First-principles data

With r²SCAN+rVV10, we obtain for the reaction PCl3(g) → PCl2* + Cl* (dissociative adsorption; PCl2 goes to the Ge adatom and Cl to the Ge rest atom) at an adatom and the nearest rest atom (bare Ge and bare Ge) on bare Ge(111)-(2×2) surface with adatoms (slab model with a 1.66 nm² lateral cell) a P-Ge distance at the transition state (a bond that the reaction forms) of 2.56 Å, a Cl-Ge distance at the transition state (a bond that the reaction forms) of 2.64 Å, a P-Cl distance at the transition state (a bond that the reaction breaks) of 2.25 Å and a lower bound on the transition state's imaginary frequency of 164 cm-1.